Computed values

Formula & Case & Functional & Remark & Result \\
\hline
rock salt AlN with Mg on 6.25% of the cation sites and W on 2.08% of the cation sites & stress-free, one quasi-random Al44Mg3WN48 cell & r2SCAN+rVV10 & - & volume per cation 16.73 Å³ \\
interstitial Si near the interface of HfO2/SiO2 on Si(001) & 0.4 Å into the amorphous SiO2 from interface 2, the first interface of SiO2 with HfO2, bonded to 3 O + 1 Si at charge +2, bonded to 3 O + 1 Si at charge 0 & TASK & one site in one model; one charge is only metastable; includes a wider rearrangement of the stack; not converged with the cell's size; the same calculation in HSE06 missed its lab check & trap energy E$_{T}$ − E$_{V}$ for the +2/0 transition, referenced to the Si valence band 1.63 eV \\
a-Ta$_{2}$O$_{5}$ (4.7 OH/nm²) & surface Ta atom (bonded to 5 O, and to Cl of the adsorbate; 1.9 Å below the adsorbate-free surface's top heavy atom) beside reacted HCl (split into Cl (on Ta) and H (on O)), adsorbed at an areal density of 0.79/nm² & HSE06 ΔSCF on r2SCAN+rVV10 geometries & its lab check passed, but had no case like this; one small patch, and a learned potential made the glass; the surface is metastable, as it has a lower form; its calibration, in a metal, may not carry over; other products may be lower; less sure for a transition metal in a compound & Ta 4f7/2 binding energy (referenced to the vacuum level of the adsorbate-free surface, calibrated to one measured line) 31.20 eV \\
gaseous NbCl3F2 & - & ωB97X-D3(BJ) & - & molecular dipole moment 0.01 D \\
amorphous gallium-zinc oxide (5:1 Ga:Zn) & O atom (bonded to 3 Ga; 3.56 Å from the defect) at interstitial H (charge +1; as a hydroxyl; nearest metals Ga at 2.4 Å, Ga at 2.5 Å, Ga at 2.9 Å, Ga at 3.1 Å and Zn at 3.3 Å) & r2SCAN & not checked against measurements; a learned potential made the glass; without the cell's charged background, about 0.2 eV higher per unit of positive charge; with the core hole its sign may differ & ΔE$_{B}$(O 1s, initial state) with respect to the pristine-film O average 0.24 eV; O 1s binding energy shift in the initial-state approximation, relative to the same atom without the defect 0.13 eV \\
a-In–Ga–Zn–O with cation ratio In:Ga:Zn = 1:3:2 & Ga atom (bonded to 4 O; 2.90 Å from the defect) at interstitial H (charge +1; as a hydroxyl; nearest metals Ga at 2.3 Å, Zn at 2.4 Å, Zn at 2.5 Å, Zn at 2.7 Å and Ga at 2.9 Å) & r2SCAN & such values missed their lab check; a learned potential made the glass; includes a lasting rearrangement of the glass; the sign means little, as η is near 1 & gallium-71 quadrupolar coupling C_Q 18.3 MHz; η (EFG) 0.90 \\
SnS-type single-layer PbSnSSe (top sublayer Sn + Se, bottom sublayer Pb + S) & displacement switched to the zigzag direction, polar lattice kept & r2SCAN+rVV10 & not checked against measurements & ΔE vs. the polar structure 4.40 meV per 4-atom cell \\
Nb in place of one Al atom 5.7 Å below the Al-terminated NiAl(100) surface & - & rev-vdW-DF2 & this method missed its lab check on pure metals; the clean slab may be magnetic & substitution energy of Nb for Al relative to bulk Nb and bulk Al 1.65 eV \\